Compound & Space group & Method & Bulk modulus [GPa] \\
\hline
rhombohedral InPF$_{6}$ & R-3m & r2SCAN & 17 \\
orthorhombic CdMg$_{2}$S$_{3}$ & Fdd2 & r2SCAN & 60 \\
orthorhombic Sc$_{2}$Mg$_{2}$CaO$_{6}$ & Cmcm & r2SCAN & 159 \\
ScPd2Sn2 & Pmmn & r²SCAN+rVV10 & 112 \\